First-principles data

Formula	System	Method	Remark	Change in tellurium 3d binding energy from its perfect-crystal value [eV]
CdTe	defect pair of a sodium-for-cadmium substitution and hydrogen in an interstitial position (Na(Cd)–H(i)), charge 0, atom: Te with 1 H at 1.66 Å and 3 Cd at 2.92 Å, 1.7 Å from the defect	PBEsol ΔSCF on r2SCAN geometries	such values missed their lab check, which had only other elements	0.82